* monoclinic KCdVCl$_6$ [No. 9]: r2SCAN+U+rVV10 magnetization M 0.0 Bohr magnetons per atom
* orthorhombic Co$_3$Pt$_{13}$ [No. 38]: r2SCAN ⟨V$_{Bader}$⟩(Co) 10.2 Å³, ⟨V$_{Bader}$⟩(Pt) 15.9 Å³
* orthorhombic La$_2$Pd$_2$Au [No. 65]: r2SCAN lightness (L*) 70, CIELAB red-green coordinate a* 5, b* coordinate in CIELAB colour space 2, C*$_{ab}$ 5
* Ca5Mg4 [C2/m]: r2SCAN spectral width of the indefinite-permittivity range 0.00 eV, mean imaginary part of the interband dielectric function from 800 to 2500 nm 29
* FrLiSO3·2H2O [Cm, no. 8]: HSE06 calculated lowest direct bandgap 6.05 eV, calculated band gap with SOC 5.54 eV, calculated spin-orbit-corrected direct band-gap energy 6.04 eV
* trigonal Sr$_3$Cu$_4$As$_4$ [No. 164]: r2SCAN Fermi-level DOS projected onto Sr 4d orbitals (per eV per Sr atom) 0.21, Fermi-level DOS projected onto Cu 3d orbitals (per eV per Cu atom) 0.28, Fermi-level DOS projected onto As 4s orbitals (per eV per As atom) 0.016, Fermi-level DOS projected onto As 4p orbitals (per eV per As atom) 0.64
* Ca2CeThP4 [P2/m]: r2SCAN+rVV10 zz component of the Th electric-field-gradient tensor in its principal axis system 9.92 ×10²¹ V/m², electric field gradient asymmetry η at the thorium nucleus 0.07, absolute value of the nuclear quadrupole coupling constant of thorium 746 MHz, highest-frequency Th NQR line 223 MHz
* hexagonal BaPtS$_3$ [No. 194]: r2SCAN shifted to the HSE06 gap refractive index n (λ → ∞) 2.87, ion-clamped dielectric constant 8.25, refractive index at 589 nm 3.48, Δn (long-wavelength limit) 0.230, birefringence Δn at 589 nm 0.344, energy at which direct absorption first reaches 1 per micrometre 2.20 eV
* SrCaSn [P21/m]: r2SCAN bulk-to-shear modulus ratio 1.43, compressional wave velocity 4.01 km s⁻¹, shear sound velocity 2.41 km s⁻¹, average elastic wave velocity v$_m$ 2.67 km s⁻¹, characteristic Debye temperature Θ 242 K, lower limit of lattice thermal conductivity 0.46 W m-1 K-1
* cubic Fr$_2$LiAcBr$_6$ [No. 225]: r2SCAN+rVV10 Ac 6d orbital occupancy per atom 1.8, Ac 5f orbital occupancy per atom 0.5, barycentre of the filled part of the Ac 5f band referenced to the valence band edge E$_v$ -0.73 eV, Br 4p orbital occupancy per atom 5.5, barycentre of the filled part of the Br 4p band referenced to the valence band edge E$_v$ -0.98 eV
* cubic Sc$_{12}$Ni$_6$Al [No. 204]: r2SCAN (remark: metallic, and in good metals electrons carry most of the heat) bulk-to-shear modulus ratio 2.28, compressional wave velocity 5.54 km s⁻¹, shear sound velocity 2.92 km s⁻¹, average elastic wave velocity v$_m$ 3.26 km s⁻¹, characteristic Debye temperature Θ 363 K, lower limit of lattice thermal conductivity 0.89 W m-1 K-1
* tetragonal LaScTaIr$_2$ [No. 119]: r2SCAN bulk modulus B$_0$ 140 GPa
* monoclinic Y$_3$GaS [No. 11]: r2SCAN+rVV10 largest sphere-integrated spin magnetic moment 0.17 μB
* tetragonal BaZnInSn$_2$ [No. 119]: r2SCAN Ba 5p orbital occupancy per atom 6.0, centroid of the occupied Ba 5p PDOS (E$_F$ = 0) -14.69 eV, Zn 3d orbital occupancy per atom 10, centroid of the occupied Zn 3d PDOS (E$_F$ = 0) -7.65 eV, In 5s orbital occupancy per atom 1.3, centroid of the occupied In 5s PDOS (E$_F$ = 0) -5.95 eV
* GdRhTe [F-43m]: r2SCAN volume 23 Å^3/atom
* tetragonal Zr$_2$Rh$_2$Sn [No. 127]: r2SCAN ⟨V$_{Bader}$⟩(Zr) 13.6 Å³, ⟨V$_{Bader}$⟩(Rh) 21.1 Å³, ⟨V$_{Bader}$⟩(Sn) 23.8 Å³
* V3(P2O7)2 [P21/c]: r2SCAN+U Fermi-level DOS projected onto V 3d orbitals (per eV per V atom) 2.92, Fermi-level DOS projected onto P 3p orbitals (per eV per P atom) 0.036, Fermi-level DOS projected onto O 2p orbitals (per eV per O atom) 0.078
* Hf2Mn2In [Cmmm]: r2SCAN In 5p orbital occupancy per atom 2.5, centroid of the occupied In 5p PDOS (E$_F$ = 0) -2.96 eV
* Ta3Si [I-4]: r2SCAN average Bader charge of Ta 0.53 e, average Bader charge of Si -1.59 e
* triclinic CsSrTiI$_6$ [No. 1]: r2SCAN+U+rVV10 conduction-band effective mass at 6° to the b direction 3.7 m_0, electron effective mass at 2° from the a axis 9.0 m_0, effective mass of electrons at an angle of 6° to the normal of the ab plane 27 m_0
* monoclinic KCu$_2$H$_3$P$_2$O$_8$F$_2$ [No. 12]: r2SCAN calculated lowest direct bandgap 1.55 eV
* cubic LaPd$_4$Si$_{12}$ [No. 204]: r2SCAN volume 17 Å^3/atom
* monoclinic Y$_4$Bi$_2$PTe [No. 10]: r2SCAN+rVV10 Re ε$_r$ at 633 nm wavelength 8.1, imaginary part of the dielectric function at 633 nm 9.0
* Ca3PtIn3Ge2 [P-62m]: r2SCAN nearest-neighbour bond length d(In–Ge) 2.83 Å, nearest-neighbour bond length d(Pt–In) 2.84 Å, nearest-neighbour bond length d(Ca–Pt) 3.05 Å
* monoclinic Pd$_2$PtSn$_4$ [No. 12]: r2SCAN E$_f$ -0.4 eV per atom
* hexagonal YMg$_{14}$Ga [No. 187]: r2SCAN ε$_2$ at 0.5 eV excluding the intraband (Drude) term 170, ε$_2$ at 0.75 eV excluding the intraband (Drude) term 112, ε$_2$ at 1 eV excluding the intraband (Drude) term 73, ε$_2$ at 1.25 eV excluding the intraband (Drude) term 42, ε$_2$ at 1.5 eV excluding the intraband (Drude) term 27, ε$_2$ at 2 eV excluding the intraband (Drude) term 14
* triclinic SrMgFe(PO$_4$)$_2$ [No. 2]: r2SCAN+U average Bader charge of Sr 1.71 e, average Bader charge of Mg 1.78 e, average Bader charge of Fe 1.51 e, average Bader charge of P 3.87 e, average Bader charge of O -1.59 e
* rhombohedral CrHf$_3$Se$_8$ [No. 166]: r2SCAN+rVV10 largest sphere-integrated spin magnetic moment 2.84 μB
* Ti3Ni2Cu3 [P-62m]: r2SCAN zz component of the Ti electric-field-gradient tensor in its principal axis system 2.83 ×10²¹ V/m², electric field gradient asymmetry η at the titanium nucleus 0.97, absolute value of the nuclear quadrupole coupling constant of titanium 16.9 MHz, highest-frequency Ti NQR line 3.26 MHz, zz component of the Ni electric-field-gradient tensor in its principal axis system 5.02 ×10²¹ V/m², electric field gradient asymmetry η at the nickel nucleus 0.00
* tetragonal Ba$_3$EuI$_8$ [No. 139]: r2SCAN+rVV10 unsigned on-site spin magnetic moment (Eu, w/ SOC) 6.95 μB, total spin magnetic moment with spin-orbit coupling 6.98 μB per formula unit
* monoclinic C$_{12}$H$_8$N$_2$O$_5$ [No. 15]: r2SCAN+rVV10 m$_e$* along c 1.6 m_0, effective electron mass along a* 6.8 m_0, b-axis electron effective mass 21 m_0
* tetragonal ScTiGa [No. 129]: r2SCAN average Bader charge of Sc 1.50 e, average Bader charge of Ti 0.60 e, average Bader charge of Ga -2.10 e